Task: estimate the B3LYP-D4/C-PCM result for the first intermediate in the aqueous cleavage of the Si-O bond of Si(OH)3-OH by H3PO4 (1 further explicit water, etchant at 1 mol/L, associative path; at this point: adduct).
Answer: length of the Si–O bond to the leaving group 1.718 Å

Q: What does DFT-r2SCAN give for an O atom (bonded to 3 Ga; 2.61 Å from the defect) at an O vacancy holding one H (charge -1; as H on metal; the missing O was bonded to 3 Ga; nearest metals Ga at 1.9 Å, Ga at 2.0 Å, Ga at 2.2 Å, Ga at 3.0 Å and Ga at 3.2 Å) in Ga2O3 with an amorphous structure (remark: not checked against measurements; a learned potential made the glass; metals trap two of the electrons; without the cell's charged background, about 0.2 eV higher per unit of positive charge; with the core hole its sign may differ)?
A: The initial-state O 1s core-level binding energy shift relative to the O average in the defect-free film is 0.00 eV and the initial-state O 1s core-level shift (CLS) from the same atom's binding energy in the pristine structure is 0.30 eV.

Q: What does r2SCAN with semicore states give for an O atom (bonded to 1 In and 2 Ga at 1.86 to 2.22 Å) in amorphous oxide of In and Ga in the atomic ratio 2:1 (defect-free, quenched sample 8) (remark: such values missed their lab check; a learned potential made the glass)?
A: The C_Q(¹⁷O) is 4.92 MHz.

Q: What does optB88-vdW//rev-vdW-DF2 give for splitting of RhCl(PF3)2* into RhCl(PF3)* and PF3* on the (111) face of rhodium with preadsorbed zinc at 15.9 × 10¹⁴ cm⁻² (1.57 nm² cell) (remark: the same calculation in rev-vdW-DF2 missed its lab check on clean surfaces' barriers; it may split as it lands; no saddle was found on the path)?
A: The barrier along the proposed path, relative to the adsorbed reactant is 1.22 eV.

Q: What does DFT-PBEsol give for CaTiO3 (perovskite, 8 f.u.) with In-for-Ti substitution (×2) and O vacancy (×1) (lowest arrangement found, stress-free, space group P1, pseudocubic axes a ≤ b ≤ c) (remark: not checked against measurements; includes local shifts around the defects)?
A: The average polar displacement of Ti along a is 0.040 Å, the average polar shift of Ti in the b direction is 0.055 Å and the mean polar off-centring of titanium along the c axis is 0.006 Å.

Task: estimate the transition-state theory on r2SCAN+rVV10 result for the etch step (*N)2SiF2 + ClF3(g) → (*N)SiF3 + *N(ClF2) (ClF3 breaking the Si-N back bond; once the site has reacted with 1 HF) on amorphous Si3N4 surface with 4.3 F/nm² and 4.3 NH/nm² (at the Si that starts bonded to F at 1.58, F at 1.58, N at 1.72 and N at 1.74 Å, whose 1.72 Å bond breaks, 1.16 nm² cell) (remark: this method missed its lab check on barriers; a lower path may exist; its edge-sharing tetrahedra may be unusually reactive; one patch of a glass that a learned potential made; one site of one small amorphous model; the surface is metastable, as it has a lower form).
Answer: log10 of the reaction rate per free site in s⁻¹ from the gas phase at 1 Torr and 25 °C -1.9, log10 of the reaction rate per free site in s⁻¹ from the gas phase at 1 Torr and 250 °C 0.0, log10 of the reaction rate per free site in s⁻¹ from the gas phase at 1 Torr and 600 °C 1.2, base-10 logarithm of the first-order rate constant in s⁻¹ for reaction of the adsorbed reactant at 25 °C -0.7, base-10 logarithm of the first-order rate constant in s⁻¹ for reaction of the adsorbed reactant at 250 °C 5.5 and base-10 logarithm of the first-order rate constant in s⁻¹ for reaction of the adsorbed reactant at 600 °C 8.8

Task: estimate the B3LYP-D4/C-PCM result for the breaking of the Al-As bond in a cluster model of AlAs, AlCl2(H2O)-AsH2, on reaction with H3PO4 in the aqueous phase (3 further explicit waters, etchant at 1 mol/L, a path on which the metal first binds the new group) (remark: this method missed its lab check; the metal has fewer neighbors than in many solids, so may react far more easily than its film; the metal may hold too few waters; ωB97M-V's barriers on metals are below measured ones).
Answer: Gibbs free energy at 25 °C of the upper point relative to the lower point (points taken from the ωB97M-V barrier) 46.3 kJ/mol

Task: estimate the DFT-r2SCAN result for Mg substituting for Ru in amorphous Ru50Zr50 (mean over sites) (remark: not checked against measurements; a learned potential made the glass; some hops end in hardly any well; sites were chosen for an easy hop of the host's atom).
Answer: Em (hop into adjacent Ru vacancy) 0.67 eV

Task: estimate the ωB97M-V/SMD//B3LYP-D4 with 12 explicit outer waters result for [Mg(C5H7O2)(OH)(H2O)3]⁰(aq) (octahedral, singlet, ligand bound by 2 carbonyl O; ligand, in any protonation state: acetylacetonate).
Answer: Σq_IAO(outer H2O) -0.13 e

Q: What does DFT-HSE06 give for a defect pair of Sr at the La position and Mg at the Al position in rhombohedral AlLaO3 (in its lowest form at each charge) (remark: rough, as the host's stress is far from linear; the pair may not be bound; not checked against measurements)?
A: The change in defect formation energy at -1.5% volumetric strain under hydrostatic deformation, charge state -2, Fermi level at the VBM is 153 meV, the change in defect formation energy at +1.5% volumetric strain under hydrostatic deformation, charge state -2, Fermi level at the VBM is -155 meV, the E_form(ε_biax = +2%) − E_form(ε_biax = 0), (001) plane, q = -2, EF = EV is -486 meV, the formation energy at -1% strain under [100] uniaxial stress relative to the unstrained crystal, charge state -2, energetically most favourable orientation, Fermi level at the valence band maximum is -133 meV and the formation energy at +1% strain under [100] uniaxial stress relative to the unstrained crystal, charge state -2, energetically most favourable orientation, Fermi level at the valence band maximum is -114 meV.

Task: estimate the DFT-HSE06 result for Mo on Si's site in ZrSiO4 (I41/amd).
Answer: nearest-neighbour Mo–O distance, charge state -1 1.91 Å, Mo off-site displacement, q = -1 0.00 Å, nearest-neighbour Mo–O distance, charge state -3 1.98 Å, Mo off-site displacement, q = -3 0.67 Å, nearest-neighbour Mo–O distance, charge state -4 1.99 Å and Mo off-site displacement, q = -4 0.75 Å

Q: What does optB88-vdW on rev-vdW-DF2 geometries give for an ordered monolayer of the amine C4H11N (R-NH2 → RNH2*, R = butyl) on clean Ir(111) (remark: this kind of calculation missed its lab check)?
A: The energetically most favorable coverage on a per-molecule basis (out of 3.93, 4.49 and 5.24) is 3.93 molecules/nm².